Simulation summary

Within PET-OMAD-S (machine-learned potential), ZnLaSi (space group P4/nmm, tetragonal) is found to have a volume of 21.6 Å³ per atom.